First-principles data

When Au substituting for Cu in Ag2CuSnSe4 [I-4] (1 in 4) is calculated with rev-vdW-DF2 (remark: doubtful: it includes the strain energy of another functional's geometry), the substitution energy E_sub is 0.7 eV.

When substitutional germanium on the aluminum site (site 1 of 2) in Ga3Al2BAs6 [#156] (1/6 substitution) is calculated with HSE06 (remark: doubtful: it includes the strain energy of another functional's geometry), the substitution energy E_sub is 2.1 eV.

When substitutional nitrogen on the oxygen site in Cs3IrO4 [#139] (1/16 substitution) is calculated with HSE06 (remark: doubtful), the substitution energy E_sub is 3.2 eV.

When substitutional sodium on the indium site in CuAl2-type AgIn2 (1/16 substitution) is calculated with LDA (remark: doubtful: it includes the strain energy of another functional's geometry), the substitution energy E_sub is -0.2 eV.

When substitutional gold on the zirconium site in orthorhombic calcium zirconate (1/8 substitution) is calculated with LDA (remark: doubtful: it includes the strain energy of another functional's geometry), the substitution energy E_sub is 11.8 eV.

When substitutional sulfur on the oxygen site (3-fold site) in benitoite-type BaSi4O9 (1/18 substitution) is calculated with GGA-PBEsol, the substitution energy E_sub is 4.1 eV.

When substitutional germanium on the antimony site (next to 4 Ga) in Ga3AlPSb3 [#38] (1/12 substitution) is calculated with GGA-PBEsol, the substitution energy E_sub is 0.4 eV.

We ran SevenNet-l3i5 (machine-learned potential) on Fe substituting for Ru in YRu4P2 [P42/mnm] (1 in 16) and found that its substitution energy E_sub is 0.1 eV.

When substitutional lead on the barium site (site 2 of 3) in Ba5Hf4S13 [#139] (1/10 substitution) is calculated with optB88-vdW (remark: doubtful: it includes the strain energy of another functional's geometry), the substitution energy E_sub is 4.5 eV.

We ran LDA on substitutional aluminum on the nickel site in RhNiP [#129] (1/8 substitution) (remark: doubtful: it includes the strain energy of another functional's geometry) and found that its substitution energy E_sub is 1.7 eV.

When substitutional copper on the ruthenium site in C54 RuAl2 (1/8 substitution) is calculated with r2SCAN+rVV10, the substitution energy E_sub is 3.0 eV.

We ran r2SCAN+SOC on lead on a lattice site in silver [#225] (1/27 substitution) (remark: doubtful) and found that its substitution energy E_sub is 0.4 eV.

We ran r2SCAN+rVV10 on substitutional arsenic on the nitrogen site (site 2 of 2) in Nb6CN2 [#149] (1/6 substitution) (remark: doubtful: it includes the strain energy of another functional's geometry) and found that its substitution energy E_sub is 4.5 eV.

We ran MACE-MPA-0 (machine-learned potential) on As substituting for S (site 2 of 2) in SeS [P212121] (1 in 16) (remark: doubtful: it includes the strain energy of another functional's geometry) and found that its substitution energy E_sub is 0.2 eV.

We ran SCAN on substitutional selenium on the sulfur site (2-fold site) in NaH2S2O4 [#5] (1/8 substitution) (remark: doubtful: it includes the strain energy of another functional's geometry) and found that its substitution energy E_sub is 0.2 eV.

When substitutional titanium on the nickel site in L12 MnNi3 [#221] (1/24 substitution) is calculated with GGA-PBEsol, the substitution energy E_sub is -0.7 eV.

When Ga substituting for Zn in Rb2ZnAsH [P21/m] (1 in 6) is calculated with MS-PBEl (remark: doubtful: it includes the strain energy of another functional's geometry), the substitution energy E_sub is 0.5 eV.

When substitutional aluminum on the boron site (site 3 of 3) in Hf2B3 [#63] (1/30 substitution) is calculated with GGA-PBEsol, the substitution energy E_sub is 2.6 eV.

When substitutional ruthenium on the gallium site in gallium(II) sulfide [#166] (1/14 substitution) is calculated with PET-OMat-S+D3(BJ) (machine-learned potential), the substitution energy E_sub is 2.7 eV.

We ran LDA on substitutional aluminum on the gallium site (site 3 of 3) in InGa5Sb6 [#115] (1/10 substitution) (remark: doubtful: it includes the strain energy of another functional's geometry) and found that its substitution energy E_sub is -0.1 eV.

When substitutional strontium on the niobium site in 1T-niobium diselenide (1/9 substitution) is calculated with SevenNet-l3i5 (machine-learned potential) (remark: doubtful: it includes the strain energy of another functional's geometry), the substitution energy E_sub is 0.3 eV.

We ran rev-vdW-DF2 on substitutional tungsten on the palladium site (4-fold site) in palladium silicide [#157] (1/18 substitution) (remark: doubtful: it includes the strain energy of another functional's geometry) and found that its substitution energy E_sub is 2.8 eV.

We ran LDA on substitutional gallium on the aluminum site in VAl12 [#204] (1/24 substitution) (remark: doubtful: it includes the strain energy of another functional's geometry) and found that its substitution energy E_sub is 0.0 eV.

We ran r²SCAN on substitutional nickel on the indium site (6-fold site) in Pd2In3 [#164] (1/18 substitution) (remark: doubtful) and found that its substitution energy E_sub is 1.7 eV.